At the r²SCAN on HSE06 geometries level, cadmium on a lattice site in Si-I (charge 0, spin 1, about C3v symmetry, nucleus: Si with 3 Si at 2.31 to 2.34 Å and 1 Cd at 2.57 Å, with the most spin, mean of 3 alike) (remark: the ground state is unsure) shows a local spin population from Voronoi analysis of 0.253 electrons.